First-principles data

monoclinic Pt<sub>2</sub>Ni<sub>3</sub>Cu<sub>5</sub> in #12, ε_[100] = +3%, uniaxial; PBE; V/N 13 Å³ per atom
orthorhombic CdHgSeTe in #25; Stillinger-Weber (force field) (remark: without LO-TO splitting); highest phonon wavenumber at q = 0 (without LO–TO splitting) 232 cm-1